Computed values

- Ni3GeSe4 in I-42m: DFT (PBEsol) B0 86 GPa
- BaAuO2 in P63/mmc, N substituting for O, 1 in 16: TM average DOS within approximately ±0.4 eV of the Fermi level 1.095 states/eV per atom
- PbTe2 (001) in Pnnm, 4.7 Å film: SCAN electron affinity (EA) 3.69 eV
- GaIn4PSb4 in Cm: HISS electron effective mass m* 0.04 m_e
- V5P3N in P63/mcm, neutral O interstitial, 36-atom cell, from the pure elements: HSE06 hybrid DFT (remark: doubtful: it includes the strain energy of another functional's geometry) formation enthalpy 2.12 eV
- CoCu8 in I4/mmm: MACE-MPA-0 (machine-learned potential) (remark: without LO-TO splitting) highest Γ-point phonon frequency 209 cm^-1
- Hf2Ti4In3 in C2/m, neutral Hf-on-Ti antisite (next to 1 Hf, 6 In and 5 Ti), 27-atom cell, from the pure elements: MACE-MPA-0 (machine-learned potential) formation enthalpy 0.04 eV
- Pt2Si3 in P63/mmc, point defect Au_{Pt}, 1 in 16: HSE06 hybrid DFT average DOS within approximately ±0.4 eV of the Fermi level 0.227 states/eV per atom
- chalcopyrite InCuTe2, point defect Hg_{Cu}, 1 in 10: DFT (PBEsol) calculated energy of the lowest unoccupied state relative to the highest occupied state 0.000 eV
- Hf2TaSe4Te2 in C2/m, sheet, 1 layer: SCAN+rVV10 vacuum work function 4.83 eV
- Li5CuO4 in C2/m: HSE06 hybrid DFT V/N 9.3 Å3/atom
- Ga6P5As in P31m, point defect S_{P} (site 2 of 2), 1 in 15: DFT (PBEsol) (remark: doubtful) substitutional energy 0.33 eV
- InScSi2O7 in Imma: DFT (PBEsol) polycrystalline transverse sound velocity 4.912 km s⁻¹, elastic-constant Debye temperature TD 773.1 K
- ZnLiPO4 in I-4, point defect As_{P}, 1 in 5: r2SCAN meta-GGA a 4.730 Å, unit-cell parameter c 7.493 Å, ⟨dNN⟩ (dopant site, 4-fold coordination) 1.698 Å, change in average atomic volume 1.809 %
- GaPd2CaGe in P4/nmm, point defect Ge_{Pd}⁰ (4-fold site), 30-atom cell: DFT (PBEsol) average DOS within approximately ±0.4 eV of the Fermi level 0.481 states/eV per atom
- Pt4S3Se3Te2 in P1, As substituting for Te (site 1 of 2), 1 in 4: vdW-DF (remark: doubtful: it includes the strain energy of another functional's geometry) substitutional energy 0.48 eV